Computed values

| Formula | Symmetry | System | Theory | Remark | Result |
|---|---|---|---|---|---|
| MgZnCuInS4 | I-4, tetragonal | - | WC | doubtful: it includes the strain energy of another functional's geometry | energy of mixing ΔE_mix (reference states: Mg2CuInS4 and Zn2CuInS4, both in space group I-42m) 0.792 meV per atom |
| RbCd2BO3Br2 | R32 | - | PBEsol | - | m_e* 0.45 mₑ |
| Mo3Al5 | Cmmm, orthorhombic | on the lattice of Ta3Al5 | PBEsol | - | electronic density of states near the Fermi level (within about 0.2 eV) 0.783 states/eV per atom |
| TiWSi2O8 | Imm2, orthorhombic | - | PBEsol | doubtful | volume per atom 9.3 Å3/atom |